{"formula": "cubic VCsN2", "sg": "Fd-3m", "xc": "HSE06 under pressure (with r2SCAN's cells and pressures)", "HSE06 volume deformation potential of the minimum direct band gap [eV]": -2.22}